{"compound": "a Si vacancy near the interface of SiO2 on 4H-SiC(11-20)", "system": "5.3 Å into the 4H-SiC from interface 1, at a site bonded to 4 C", "method": "hybrid DFT (HSE06)", "remark": "one site in one model; this method missed its lab check", "transition level above valence band of amorphous SiO2 (-2/-3) [eV]": 5.14, "transition level below conduction band of amorphous SiO2 (-2/-3) [eV]": 2.33}